First-principles data

Calculations on MoO2Cl2 adsorbed on a full inhibitor layer of acetylacetone (enol) (bound by Hacac + OH* → C5H7O2* + H2O; 3.0 per nm²) on hydroxylated ZrO2(-111) in the monoclinic phase, with 4.5 bridging OH/nm² (1.33 nm² cell) with transition-state theory on optB88-vdW//r2SCAN+rVV10 (remark: not checked against measurements; with estimated vibrations) yield a log10 of the rate constant of molecular desorption in s⁻¹ (250 °C) of 11.7.

With detailed balance with unit sticking on r2SCAN+rVV10//rev-vdW-DF2, we obtain for CH3CHCHN(CH3)CH3(ads) on Al-terminated CuAl2(001), θ phase (remark: the same calculation in rev-vdW-DF2 missed its lab check on binding energies) a log10 of the desorption rate constant in s⁻¹ (200 °C) of 0.3, a log10 of the desorption rate constant in s⁻¹ (300 °C) of 3.6 and a log10 of the desorption rate constant in s⁻¹ (400 °C) of 6.0.

Calculations on H on O's site in alpha-Ga2O3 (R-3c) (charge +1, no free-carrier scattering, 1e20 defects/cm³) with HSE06 (partly with r2SCAN force constants) + T-matrix and Boltzmann transport (remark: the same calculation in r2SCAN missed its lab check on dopants that give free carriers; the defect's scattering is probably a little low) yield a mean phonon-defect scattering rate (1.5 THz) of 0.88 ns⁻¹, a mean phonon-defect scattering rate (2 THz) of 3.3 ns⁻¹, a mean phonon-defect scattering rate (3 THz) of 39 ns⁻¹, a mean phonon-defect scattering rate (4 THz) of 47 ns⁻¹, a mean phonon-defect scattering rate (6 THz) of 44 ns⁻¹ and a mean phonon-defect scattering rate (8 THz) of 60 ns⁻¹.

Calculations on SiH2Cl* → SiH2* + Cl* on the Ni/Si-terminated NiSi(010) surface (lattice parameters b < a < c) with RPBE//rev-vdW-DF2 (remark: not checked against measurements) yield a reaction energy (each species adsorbed separately) of -0.59 eV.

With DFT (r2SCAN), we obtain for W segregant at the Σ11 (113)[1-10] STGB in fcc Cu (one solute atom per 0.85 nm²) (remark: this method missed its lab check) a segregation energy from a substitutional site in bulk Cu (negative if bound) (most stable site) of -0.19 eV.

With r2SCAN on r2SCAN+rVV10 geometries, we obtain for intact adsorbed CO on bare TiN(100) (coverage 0.86 per nm²) a work function with the adsorbate of 3.01 eV.

Calculations on the reaction AlH3(N(CH3)3)* → AlH2(N(CH3)3)* + H* on Mo(110) precovered with 5.3 Br per nm² (1.12 nm² cell) with harmonic transition-state theory on rev-vdW-DF2 (remark: this method missed its lab check on clean surfaces' barriers; the layer rearranges into a higher form than its reference, and a lower one may exist; may be too fast, as any rise to the separated fragments isn't counted) yield a log10 of the reaction probability per collision from the gas (300 °C, if the layer doesn't block it) of 0.0.

Calculations on the formation of the Sn(NH2)2⁺/NH2⁻ ion pair in electron collisions with free Sn(NH2)3 molecules with r2SCAN-D4//ωB97X-D3(BJ) (remark: not checked against measurements) yield a thermochemical threshold energy at 0 K of 9.05 eV.

With ωB97M-V//PBE0-D3(BJ), we obtain for the gas-phase reaction BH3(thf) → BH3 + THF (thf: tetrahydrofuran) (remark: this method missed its lab check) a bond dissociation enthalpy at 298 K of 88.2 kJ/mol, a Gibbs energy of reaction at 298 K and 1 bar of 44 kJ/mol, a Gibbs energy of reaction at 500 K and 1 bar of 14 kJ/mol and a Gibbs energy of reaction at 700 K and 1 bar of -16 kJ/mol.

Calculations on vacancy-compensated Al-doped Pca2₁ ZrO2, Al on 6.25% of cation sites and vacancies on 1.56% of O sites (clamped to the polar phase's (001) plane at +1% biaxial strain, in its own lowest orientation, one quasi-random Zr30Al2O63 cell) with HSE06 on r2SCAN+rVV10 geometries (remark: not checked against measurements) yield a calculated band gap (counting any defect levels) of 5.12 eV.

With HSE06 on r2SCAN geometries, we obtain for an O atom (bonded to 4 In; 3.75 Å from the defect) at interstitial H (charge +1; as a hydroxyl; nearest metals In at 2.5 Å, Ga at 2.6 Å, In at 2.7 Å, In at 2.7 Å and In at 2.8 Å) in a-In–Ga–Zn–O with cation ratio In:Ga:Zn = 3:1:1 (remark: such values missed their lab check; a learned potential made the glass) a quadrupole coupling C_Q of ¹⁷O of -1.98 MHz.

Calculations on the 180° (10-10) domain wall in wurtzite GaN containing a V_Ga–O_N defect complex (the zigzag inversion boundary IDB*, charge -2, defect at (0.333, 0.667, 0) and (0.333, 0.667, -0.5) of the non-polar parent's cell, one defect per 99 Å² of wall, wall moving held flat) with PBEsol on r2SCAN+rVV10 geometries (remark: not checked against measurements) yield a barrier for the same area of wall without the defect of 3.305 eV.

Calculations on the Sn + Hf system (two neutral atoms in free space) (lowest electronic state found, spin-unrestricted) with scalar-relativistic CCSD(T) (remark: unlike r2SCAN's) yield a net number of unpaired spins (1.5 Å apart) of 0.00.

With transition-state theory on rev-vdW-DF2//r2SCAN+rVV10, we obtain for the reaction Ru(tmm)(CO)3 → Ru(tmm)(CO)2* + CO (Ru(tmm)(CO)3 = tricarbonyl(trimethylenemethane)ruthenium) on amorphous MoO3 with 4.1 OH/nm² (model of the native oxide on Mo) (1.46 nm² cell, gas at 10 Pa) (remark: this method missed its lab check on sticking probabilities; a lower path may exist; its electronic state is in doubt; may be too low, as electrons probably enter the slab's coarsely sampled conduction band; one patch of a glass that a learned potential made; with estimated vibrations) a log10 of the rate constant of the reaction from the adsorbed state in s⁻¹ (250 °C) of -4.4.

Calculations on the O + In system (two neutral atoms in free space) (lowest electronic state found, head-on collision, by centre-of-mass energy) with scalar-relativistic ωB97M-V (remark: not checked against measurements) yield a distance of closest approach (at 1 eV) of 1.486 Å, a distance of closest approach (at 3 eV) of 1.431 Å, a distance of closest approach (at 10 eV) of 1.309 Å, a distance of closest approach (at 30 eV) of 1.136 Å, a distance of closest approach (at 100 eV) of 0.892 Å and a distance of closest approach (at 300 eV) of 0.671 Å.

Calculations on C trapped at a vacancy of Ni in NiAl (Pm-3m) (C next to 1 Ni and 4 Al) with DFT (r2SCAN) (remark: not checked against measurements) yield a binding energy of interstitial C to the vacancy (positive if they attract, without zero-point energy) of 0.45 eV and a binding energy of interstitial C to the vacancy (positive if they attract, with zero-point energy) of 0.47 eV.